K₂Rb₃AuO₂Te (Pmm2) / r2SCAN meta-GGA / bulk modulus 23 GPa
InS2 (C2/m) / r²SCAN+D3(BJ) / bulk modulus 37 GPa
ScHf₄Rh₅ (P4/mmm) / DFT (PBEsol) / bulk modulus 179 GPa
Ti₄SnN₂O (P6̄m2) / SevenNet-l3i5 (machine-learned potential) / bulk modulus 181 GPa
MgZn₃SeTe₃ (Pmm2) / r2SCAN meta-GGA / bulk modulus 50 GPa
Rb₃Na₆SbAs₂O₁₂ (I222) / MACE-MPA-0 (machine-learned potential) / bulk modulus 38 GPa
Ba₂Ge₂AsP₃ (C2) / DFT (PBEsol) / bulk modulus 49 GPa
Sr₄BiSbO (Cmcm) / MACE-MPA-0 (machine-learned potential) / bulk modulus 40 GPa
V₂In (I4/mmm) / HISS / bulk modulus 158 GPa
NaAgAl₂Se₄ (I4̄) / r2SCAN meta-GGA / bulk modulus 46 GPa
Ca₃Ni₂Sn₄ (C2/m) / MACE-MPA-0 (machine-learned potential) / bulk modulus 45 GPa
WHfTeS₃ (Cm) / rVV10 / bulk modulus 38 GPa